Simulation summary

According to SCAN, substitutional tellurium on the bromine site (1-fold site) in orthorhombic Br3InMg (Pnma) (8.33% Te) (remark: doubtful: the moment doesn't fit the electron count, so bands are partly filled on this k-mesh) has a net spin moment of the cell of 0.600 μB and a largest spin moment on one atom of 0.247 μB.